When a nickel adatom on aluminum (110) is calculated with RPBE (remark: the same calculation in r2SCAN+rVV10 missed its lab check on barriers; the adatom is metastable, as it's lower once it enters or rearranges the surface), the adatom migration barrier for hopping in the most favourable direction is 0.620 eV, the hopping barrier in the direction with the second-lowest diffusion barrier is 1.249 eV and the adatom–substrate atom exchange barrier is 0.470 eV. We ran PBEsol on a single Co adatom on Cu(111) with Cr in a quarter of its top layer (remark: not checked against measurements; the program warned about an electronic state; functionals disagree on its spin; the added element's arrangement is assumed) and found that its adatom migration barrier for hopping in the most favourable direction is 0.211 eV. When an iron adatom on hafnium (0001) is calculated with r2SCAN+rVV10 (remark: this method missed its lab check on barriers; the search for paths was incomplete; the adatom is metastable, as it's lower once it enters or rearranges the surface; functionals disagree on its spin; the slab's magnetism may be an artefact), the adatom migration barrier for hopping in the most favourable direction is 0.083 eV. We ran RPBE on a single Mg adatom on Mo(100) (remark: the same calculation in r2SCAN+rVV10 missed its lab check on barriers; the program warned about an electronic state) and found that its adatom migration barrier for hopping in the most favourable direction is 0.442 eV. We ran r2SCAN+rVV10 on an individual Sb adatom on the (2×1) reconstruction of Si(100) with all dimer atoms singly H-terminated (remark: this method missed its lab check on barriers; the search for paths was incomplete; a lower route may have been missed) and found that its adatom migration barrier for hopping in the most favourable direction is 1.964 eV and its hopping barrier in the direction with the second-lowest diffusion barrier is 1.993 eV. When a single Na adatom on Ni(111) is calculated with r2SCAN+rVV10 (remark: this method missed its lab check on barriers; a barrier under about 0.01 eV isn't resolved), the adatom migration barrier for hopping in the most favourable direction is 0.005 eV. When the Ru monomer on Ta(110) with a quarter of the first-layer atoms replaced by Pb is calculated with RPBE (remark: not checked against measurements; probably depends on the cell's size; the added element's arrangement is assumed), the adatom migration barrier for hopping in the most favourable direction is 1.469 eV. When an osmium adatom on rhodium (100) is calculated with RPBE (remark: the same calculation in r2SCAN+rVV10 missed its lab check on barriers), the adatom migration barrier for hopping in the most favourable direction is 1.311 eV and the adatom–substrate atom exchange barrier is 0.591 eV. We ran RPBE on a single Mn adatom on Nb(100) (remark: the same calculation in r2SCAN+rVV10 missed its lab check on barriers; functionals disagree on its spin) and found that its adatom migration barrier for hopping in the most favourable direction is 0.933 eV. We ran rev-vdW-DF2 on a single gold adatom on a bare MgO(100) surface (remark: the same calculation in r2SCAN+rVV10 missed its lab check on barriers) and found that its adatom migration barrier for hopping in the most favourable direction is 0.263 eV. When an adsorbed W monomer on Ir(111) stretched biaxially by 1.5% is calculated with PBEsol (remark: not checked against measurements), the adatom migration barrier for hopping in the most favourable direction is 0.690 eV. We ran r2SCAN+rVV10 on a single Au adatom on Co(0001) under 1.5% of biaxial compression (remark: not checked against measurements) and found that its adatom migration barrier for hopping in the most favourable direction is 0.081 eV. When a single gold adatom on tungsten (110) subjected to 3% in-plane biaxial compression is calculated with r2SCAN+rVV10 (remark: not checked against measurements), the adatom migration barrier for hopping in the most favourable direction is 0.263 eV. When a single indium adatom on bare WC(0001) ending in W is calculated with rev-vdW-DF2 (remark: the same calculation in r2SCAN+rVV10 missed its lab check on barriers), the adatom migration barrier for hopping in the most favourable direction is 0.051 eV. We ran r2SCAN+rVV10 on a single niobium adatom on a bare RuAl(110) surface (remark: this method missed its lab check on barriers; the program warned about an electronic state; the slab's magnetism may be an artefact) and found that its adatom migration barrier for hopping in the most favourable direction is 1.394 eV. We ran r2SCAN+rVV10 on a fluorine adatom on palladium (100) (remark: this method missed its lab check on barriers; the slab's magnetism may be an artefact) and found that its adatom migration barrier for hopping in the most favourable direction is 0.036 eV. When a chlorine adatom on ruthenium (10-10) is calculated with PBEsol (remark: the same calculation in r2SCAN+rVV10 missed its lab check on barriers), the adatom migration barrier for hopping in the most favourable direction is 0.411 eV. We ran PBEsol on a single Pt atom adsorbed on the bare (-111) surface of monoclinic ZrO2 (remark: the same calculation in r2SCAN+rVV10 missed its lab check on barriers; the adatom is metastable, as it's lower once it enters or rearranges the surface; it may sink or react before it hops) and found that its adatom migration barrier for hopping in the most favourable direction is 1.218 eV. We ran PBEsol on a silver adatom on zirconium (0001) (remark: the same calculation in r2SCAN+rVV10 missed its lab check on barriers) and found that its adatom migration barrier for hopping in the most favourable direction is 0.051 eV. We ran PBEsol on an adsorbed Al monomer on Ag(111) stretched biaxially by 1.5% (remark: not checked against measurements) and found that its adatom migration barrier for hopping in the most favourable direction is 0.064 eV and its adatom–substrate atom exchange barrier is 0.678 eV. When one Co adatom on monolayer WSe2 stretched biaxially by 3% is calculated with HSE06//r2SCAN+rVV10 (remark: the same calculation in r2SCAN+rVV10 missed its lab check on barriers; the adatom is metastable, as it's lower once it enters or rearranges the surface; assumes that the spin changes freely along the path), the adatom migration barrier for hopping in the most favourable direction is 0.216 eV. When a single magnesium adatom on a bare InAs(110) surface is calculated with rev-vdW-DF2 (remark: the same calculation in r2SCAN+rVV10 missed its lab check on barriers; the adatom is metastable, as it's lower once it enters or rearranges the surface), the adatom migration barrier for hopping in the most favourable direction is 0.630 eV and the hopping barrier in the direction with the second-lowest diffusion barrier is 0.990 eV. When a single Cr adatom on monolayer 1T-ZrS2 is calculated with rev-vdW-DF2 (remark: the same calculation in r2SCAN+rVV10 missed its lab check on barriers; a closer site of lower spin may have been missed), the adatom migration barrier for hopping in the most favourable direction is 0.733 eV. We ran rev-vdW-DF2 on a single Pt adatom on monolayer WS2 under 3% of biaxial tension (remark: the same calculation in r2SCAN+rVV10 missed its lab check on barriers) and found that its adatom migration barrier for hopping in the most favourable direction is 0.648 eV.